Simulation summary

According to rev-vdW-DF2, the elementary step CH2C(O)CHCC(C)CC* + O* → CHC(O)CHCC(C)CC* + OH* on Ru(10-11) has a length of the breaking C-H bond in the transition state of 1.40 Å, a H–O distance in the transition state, forming bond of 1.30 Å, a magnitude of the TS imaginary frequency with the slab atoms held fixed of 1622 cm^-1, a total net Bader charge of the adsorbed species in the TS geometry of -2.75 e and a ZPE correction to Ea,fwd of -0.14 eV.